ordered ZnGa0.5Al1.5O4 in Cm, under biaxial strain of -3% in the (010) plane
functional: DFT-LDA
energy relative to the unstrained cell: 17.10 meV/atom
mean in-plane stress, positive in tension: -8.937 GPa

ordered Ge0.5Si2.5N4 in Pm, under biaxial strain of -1.6% in the (001) plane
functional: SevenNet-0+D3(BJ) (machine-learned potential)
energy relative to the unstrained cell: 7.376 meV/atom
mean in-plane stress, positive in tension: -6.952 GPa

ordered Hf0.5Zr0.5N in Pmmn, under biaxial strain of +2% in the (001) plane
functional: GGA-PBE
energy relative to the unstrained cell: 15.33 meV/atom
mean in-plane stress, positive in tension: 10.18 GPa

sodium manganese zinc antimonide (Na2MnZnSb2) in P-4m2, under biaxial strain of +3% in the (001) plane
functional: SevenNet-0 (machine-learned potential)
energy relative to the unstrained cell: 4.556 meV/atom
mean in-plane stress, positive in tension: 0.904 GPa

sodium niobium oxide (NaNbO3) in R3m, under biaxial strain of +1.6% in the (0001) plane
functional: GGA-PBE
energy relative to the unstrained cell: 4.861 meV/atom
mean in-plane stress, positive in tension: 3.841 GPa

GaAlNP in Pmm2, ε_biax = +1% in the (010) plane, all other strains zero
functional: MACE-MPA-0 (machine-learned potential)
energy relative to the unstrained cell: 2.356 meV/atom
mean in-plane stress, positive in tension: 2.429 GPa

calcite-type GaBO3, under uniaxial strain of -1% in the [1-100] direction
functional: PET-OMAD-S (machine-learned potential)
energy relative to the unstrained cell: 0.901 meV/atom
uniaxial stress, positive in tension: -3.305 GPa

Nb-Mo-Ru compound NbMoRu6 in P4/mmm, ε_biax = +3% in the (001) plane, all other strains zero
functional: PET-OMat-S (machine-learned potential)
energy relative to the unstrained cell: 44.40 meV/atom
mean in-plane stress, positive in tension: 15.29 GPa

SnSi5Ge6 in Pm, under uniaxial strain of +0.8% in the [100] direction
functional: GGA-PBE
energy relative to the unstrained cell: 0.511 meV/atom
uniaxial stress, positive in tension: 0.969 GPa

ZrS2, sheet, +1% biaxial strain in its plane
functional: MACE-MPA-0 (machine-learned potential)
energy relative to the unstrained cell: 2.070 meV/atom
mean in-plane stress, positive in tension: 0.820 N/m

Sn3S5Se in P3m1, under biaxial strain of +0.75% in the (0001) plane
functional: PET-MAD-S 1.6+D3(BJ) (machine-learned potential)
energy relative to the unstrained cell: 1.300 meV/atom
mean in-plane stress, positive in tension: 1.171 GPa

α-Zn3P2 in P4_2/nmc, under uniaxial strain of -1% in the [110] direction
functional: MACE-MPA-0+D3(BJ) (machine-learned potential)
energy relative to the unstrained cell: 0.316 meV/atom
uniaxial stress, positive in tension: -0.562 GPa

LuAlO3 in P63/mmc, -0.5% biaxial strain in the (10-10) plane
functional: r²SCAN
energy relative to the unstrained cell: 0.691 meV/atom
mean in-plane stress, positive in tension: -1.602 GPa

ordered W0.75Mo0.25Te2 in P-6m2, under biaxial strain of +3% in the (0001) plane
functional: rev-vdW-DF2
energy relative to the unstrained cell: 20.32 meV/atom
mean in-plane stress, positive in tension: 4.142 GPa

HfSiO4 in P-6m2, -4.5% biaxial strain in the (0001) plane
functional: PET-OMAD-S (machine-learned potential)
energy relative to the unstrained cell: 37.35 meV/atom
mean in-plane stress, positive in tension: -5.667 GPa

InS in I4/mcm, +2.25% uniaxial strain along [110], other dimensions held
functional: r²SCAN
energy relative to the unstrained cell: 1.487 meV/atom
uniaxial stress, positive in tension: 0.878 GPa

PbSnSSe in P4/mmm, +2% axial strain along [110] at fixed cross-section
functional: LAK
energy relative to the unstrained cell: 3.622 meV/atom
uniaxial stress, positive in tension: 1.970 GPa

scandium indium oxide (ScIn3O6) in R3, ε_biax = +1.6% in the (0001) plane, all other strains zero
functional: MACE-MPA-0 (machine-learned potential)
energy relative to the unstrained cell: 7.985 meV/atom
mean in-plane stress, positive in tension: 5.977 GPa

Mo3WS5Se3 in P3m1, +0.8% biaxial strain in the (0001) plane
functional: GFN1-xTB (tight binding)
remark: doubtful: it relaxed to a cell whose proportions differ from the given one's by over 8%
energy relative to the unstrained cell: 1.294 meV/atom
mean in-plane stress, positive in tension: 1.420 GPa

InBiPBr, two-dimensional crystal, in-plane strain: +4%, biaxial
functional: GGA-PBEsol
energy relative to the unstrained cell: 18.72 meV/atom
mean in-plane stress, positive in tension: 2.109 N/m

alpha-MoB2 in P6/mmm, under biaxial strain of -2% in the (0001) plane
functional: PET-OMAD-S (machine-learned potential)
energy relative to the unstrained cell: 9.091 meV/atom
mean in-plane stress, positive in tension: -7.963 GPa

bismuth ruthenium iron oxide (Bi2RuFeO6) in R3, +2.25% [1-100]/[0001] shear strain
functional: PET-OMat-S (machine-learned potential)
energy relative to the unstrained cell: 0.743 meV/atom
shear stress: 0.813 GPa

CuAu-ordered GaAs0.5Sb0.5, under uniaxial strain of -0.5% in the [001] direction
functional: PW91
energy relative to the unstrained cell: 0.137 meV/atom
uniaxial stress, positive in tension: -0.318 GPa

B2 AuZn, under biaxial strain of -3.6% in the (001) plane
functional: GGA-PBEsol
remark: doubtful
energy relative to the unstrained cell: 4.658 meV/atom

Ge2Bi2Te5 in Cm, +0.8% biaxial strain in the (001) plane
functional: GGA-PBE
energy relative to the unstrained cell: 0.885 meV/atom
mean in-plane stress, positive in tension: 0.599 GPa

TiSi2O6 in C222, ε_biax = -3% in the (001) plane, all other strains zero
functional: rigid-ion Morse (force field)
energy relative to the unstrained cell: 22.14 meV/atom
mean in-plane stress, positive in tension: -7.984 GPa

NaLaSn2O6 in I-42m, -2% biaxial strain in the (110) plane
functional: MACE-MPA-0 (machine-learned potential)
energy relative to the unstrained cell: 10.13 meV/atom
mean in-plane stress, positive in tension: -6.326 GPa

ordered Hf0.5Ti0.5O2 in Pmn2_1, under uniaxial strain of +3% in the [010] direction
functional: GGA-PBEsol
energy relative to the unstrained cell: 3.306 meV/atom
uniaxial stress, positive in tension: 2.032 GPa

β-Si3N4, under biaxial strain of -2.4% in the (0001) plane
functional: DFT-LDA
energy relative to the unstrained cell: 22.04 meV/atom
mean in-plane stress, positive in tension: -14.11 GPa

ordered Mg0.75Zn0.25O in C2/m, +2.25% [100]/[010] shear strain
functional: PET-OMAD-S+D3(BJ) (machine-learned potential)
energy relative to the unstrained cell: 1.475 meV/atom
shear stress: 2.284 GPa

SnSSe in P6_3mc, under biaxial strain of +0.75% in the (0001) plane
functional: PBE+D3
energy relative to the unstrained cell: 1.090 meV/atom
mean in-plane stress, positive in tension: 0.915 GPa

ordered W0.5Mo0.5S1.5Te0.5 in P3m1, under biaxial strain of +1.5% in the (0001) plane
functional: PET-OMat-S+D3(BJ) (machine-learned potential)
energy relative to the unstrained cell: 6.377 meV/atom
mean in-plane stress, positive in tension: 3.509 GPa